Calculated properties

## clean (101)-oriented anatase-type TiO2 surface, O atom (bonded to C, and to Ti of the surface; accepting an H bond from O) of intact adsorbed hexafluoroacetylacetone (enol), at a coverage of 0.86/nm²
r2SCAN ΔSCF on r2SCAN+rVV10 geometries results
remark: its lab check passed, but had no case like this; at best metastable, as a reacted form is lower
E_B(O 1s) (adsorbate-free surface E_vac = 0, calibrated to one experimental line): 536.91 eV
XPS chemical shift of O 1s from the substrate component: 1.33 eV
O 1s BE shift from the substrate line (initial-state part only): 0.33 eV
core-hole screening contribution to the O 1s BE shift relative to the substrate signal: 1.00 eV

## Zn2SnO4 (P4122) with Hf on 3.12% of the Zn sites (7.7×10²⁰ cm⁻³), periodic array of neutral dopants, site beside 6 O, at the undoped r2SCAN lattice, no spin-orbit coupling
r2SCAN results
remark: the same calculation in HSE06 missed its lab check
computed E_g(doped) − E_g(undoped), taken between host-like band edges: -0.042 eV

## hexagonal lanthanum oxide in P-3m1, #164, Ge-N pair (Ge_La–N_O), charge +3, spin 1/2, on the O site with 4 La at a mean 2.39 Å, about C1 symmetry, nucleus: La with 7 O at 2.32 to 2.85 Å and 1 N at 2.86 Å, 2.86 Å from the atom with the most spin
DD-PBE0 on HSE06 geometries results
integrated spin magnetization in the atom's Voronoi volume: 0.004 electrons

## gaseous SnCl4(py), name: tetrachloro(pyridine)tin
G0W0@ωB97X-D3(BJ)//ωB97X-D3(BJ) results
remark: not checked against measurements
E_B of occupied level 8 (numbered from the HOMO, degenerate levels grouped): 13.2 eV
E_B of occupied level 9 (numbered from the HOMO, degenerate levels grouped): 13.5 eV
E_B of occupied level 10 (numbered from the HOMO, degenerate levels grouped): 14.2 eV
E_B of occupied level 11 (numbered from the HOMO, degenerate levels grouped): 15.1 eV
E_B of occupied level 12 (numbered from the HOMO, degenerate levels grouped): 15.4 eV
E_B of occupied level 13 (numbered from the HOMO, degenerate levels grouped): 16.1 eV

## polar orthorhombic (Pca21) HfO2 with Sc on 6.25% of the cation sites and compensating vacancies on 1.56% of the O sites, (001) film at +2% biaxial strain, one quasi-random Hf30Sc2O63 cell, uniform polarization reversal with the polar and spacer layers swapping roles
r2SCAN results
remark: not checked against measurements
polarization switching barrier: 12.5 meV per formula unit
ΔE between final and initial polarization states, E_final − E_initial, with dopants kept on their original sites: 5.4 meV per formula unit
spontaneous polarization P_s (half the switched charge along c): 40.4 μC cm⁻²

## amorphous In-Ga-Zn-O (In:Ga:Zn = 1:3:6), Zn atom (bonded to 4 O at 1.87 to 2.06 Å), defect-free, melt-quenched sample 7
r2SCAN results
remark: such values missed their lab check; a learned potential made the glass
⁶⁷Zn C_Q: 27.8 MHz
electric-field-gradient (EFG) asymmetry η: 0.37

## thermal ALD recipe for CoSi on CoSi(100) (Co/Si termination, pulse 1: CpCo(CO)2, pulse 2: SiCl4, pulse 3: H2), doses: 10 Pa for 2 s then 100 Pa for 10 s then 100 Pa for 10 s, with 5 s purges
a mean-field microkinetic model on optB88-vdW//rev-vdW-DF2 (worse than guessing on published processes) results
remark: this model missed its lab check; growth from the precursor alone may be false; the model has no sink for the precursor's carbon, so any that stays limits growth; no growth of CoSi, with solid C favoured; that may be false, as this functional puts deposition too far uphill
net Si GPC at 200 °C: 0.0086 atoms/nm²

## HfO2 in Pca21, Zr on Hf's site next to a vacancy of O, charge -1, spin 1/2, on the O site with 4 Hf at a mean 2.18 Å, about C1 symmetry, nucleus: Hf with 6 O at 2.04 to 2.22 Å, 3.36 Å from the atom with the most spin
r2SCAN on HSE06 geometries results
remark: the electron may be partly the host's own
integrated spin magnetization in the atom's Voronoi volume: 0.124 electrons

## Ge(111), with one F on each top Ge atom, etch step (*Ge)GeF3 + H2O(g) → *GeH + GeF3(OH)(g) (H2O breaking the last Ge-Ge back bond; once the site has reacted with 2 F2), 1.25 nm² cell
r2SCAN+rVV10 results
remark: not checked against measurements; an adsorbed atom starts beneath the surface; may include the relief of strain in an etched pit; other bonds change too
reaction energy from separated reactants to separated products: 0.16 eV
reaction energy from separated reactants to adsorbed products: -0.59 eV
E_des of the gaseous product: 0.75 eV

## amorphous In-Ga-Zn-O (In:Ga:Zn = 2:3:1), O atom (bonded to 1 In and 2 Ga; 3.24 Å from the defect) at interstitial H (charge +1; as a hydroxyl; nearest metals Ga at 2.5 Å, Zn at 2.6 Å, Zn at 2.8 Å, In at 2.9 Å and In at 2.9 Å)
HSE06 on r2SCAN geometries results
remark: such values missed their lab check; a learned potential made the glass
¹⁷O C_Q: 6.13 MHz

## gas-phase dissociative ionization e⁻ + Si(OMe)2(OEt) → Si(OMe)(OEt) + OCH3⁺ (rearranged) + 2 e⁻
CCSD(T)//ωB97X-D3(BJ) results
remark: not checked against measurements
thermodynamic threshold energy at 0 K: 9.99 eV

## oxygen vacancy near the interface of (0001)-oriented GaN with Al2SiO5, 1.5 Å into a-Al2SiO5, interface 2 = N-face (000-1) GaN in contact with Al2SiO5, site bonded to 2 Al + 1 Si
HSE06 results
remark: one site in one model; one charge is only metastable; the defect moves or rebonds away from this site; its rebonding leaves an atom further out short of a bond; a lower structure may be missing; this method missed its lab check
E_t − E_v (+2/+1), GaN: 4.49 eV
E_C − E_t (+2/+1, GaN): -1.28 eV
+2/+1 CTL referenced to the VBM of amorphous Al2SiO5: 5.41 eV
depth of the (+2/+1) defect level below the conduction band edge of amorphous Al2SiO5: 0.30 eV
E_t − E_v (+2/0), GaN: 3.28 eV
E_C − E_t (+2/0, GaN): -0.07 eV

## gaseous AlCl2(PH3), name: dichloro(phosphine)aluminium
binary-encounter-Bethe (BEB) theory on G0W0 levels//ωB97X-D3(BJ) results
remark: not checked against measurements
total EI cross section (8 eV): 0.0690 Å²
total EI cross section (10 eV): 0.477 Å²
total EI cross section (12 eV): 1.11 Å²
total EI cross section (15 eV): 3.34 Å²
total EI cross section (20 eV): 7.25 Å²
total EI cross section (30 eV): 12.1 Å²

## the gas-phase silylation Ta(N(CH3)2)5 + Si2H6 → Ta(N(CH3)2)4(SiH3) + SiH3N(CH3)2
PW6B95-D3(BJ)//ωB97X-D3(BJ) results
remark: not checked against measurements
298 K activation enthalpy for the singlet channel measured from the separated-reactant asymptote: 73.4 kJ/mol

## SiO2 on (001) silicon under 1.5% in-plane biaxial compression, O atom (bonded to 2 Si at 1.65 to 1.66 Å with an angle of 137°; 2.9 Å from the defect's centre; 0.4 Å into the Si from the interface) at a Si vacancy (charge +1; spin moment 1 μB; 2.1 Å into the Si from the interface) in a stack
HSE06 results
remark: one small model of the interface
ground-state intrinsic atomic orbital (IAO) charge on the oxygen atom: -0.87 e

## NH2NH on PF3-precovered Rh(111) (3.0 PF3/nm²), supercell area of 1.01 nm²
rev-vdW-DF2 results
remark: this method missed its lab check on clean surfaces
formation energy with NH3(g) and H2(g) as reference states: 0.31 eV
ΔΔE_ads vs. clean surface (positive = weaker binding): -0.14 eV